At the DD-PBE0 on r2SCAN+rVV10 geometries level, (Ga, Li) co-doped rutile TiO2 (1 Ti-site Ga and 1 interstitial Li in 8 f.u.) (most stable of the configurations tested, unstressed P-1 structure) (remark: not checked against measurements) shows a theoretical band gap Eg of 3.43 eV.
At the HSE06 on r2SCAN+rVV10 geometries level, rutile-structured TiO2 with 2 aluminum substituted for titanium and 1 missing oxygen atom per 16 formula units (lowest arrangement found, stress-free, space group Fmm2) (remark: not checked against measurements) shows a theoretical band gap Eg of 3.51 eV.
According to DFT (LDA), tetragonal (P42/nmc) ZrO2 co-doped with Al on 12.5% and Si on 6.25% of the cation sites, with compensating vacancies on 3.12% of the O sites (cell and ions relaxed to zero stress, single Zr26Al4Si2O62 SQS cell) (remark: not checked against measurements) has a theoretical band gap Eg (counting any defect levels) of 3.80 eV.
At the DFT-r2SCAN level, Ca-doped monoclinic HfO2 (P21/c) with Ca on 3.12% of cation sites and charge-compensating vacancies on 1.56% of O sites (polar-phase (111) in-plane lattice, ε∥ = +2%, this phase in its lowest-energy epitaxial orientation, single quasirandom Hf31CaO63 supercell) (remark: not checked against measurements) shows a theoretical band gap Eg (counting any defect levels) of 4.23 eV.
At the r2SCAN+rVV10 level, rutile TiO2 with 2 La for Ti and 1 O vacancy in 8 formula units (lowest arrangement found, (001) film at +2% biaxial strain, space group P1) (remark: not checked against measurements; the rutile cell is partly reconstructed) shows a theoretical band gap Eg of 3.02 eV.
At the r2SCAN+rVV10 level, a SrTiO3/CaZrO3 superlattice (perovskite structure, (110) orientation) (1 and 1 cation planes in turn, stress-free, space group Ccc2) (remark: not checked against measurements) shows a theoretical band gap Eg of 3.45 eV.
At the HSE06 on r2SCAN+rVV10 geometries level, zinc blende AlN with B on 12.5% of the cation sites and Y on 12.5% of the cation sites (stress-free, one quasi-random Al36B6Y6N48 cell) (remark: this method missed its lab check) shows a theoretical band gap Eg (counting any defect levels) of 3.37 eV.
According to DFT-PBEsol, ZrO2 in the tetragonal P42/nmc structure with In replacing 6.25% of the cations, charge-balanced by vacancies on 1.56% of the O sites (cell and ions relaxed to zero stress, single Zr30In2O63 SQS cell) (remark: not checked against measurements) has a theoretical band gap Eg (counting any defect levels) of 3.59 eV.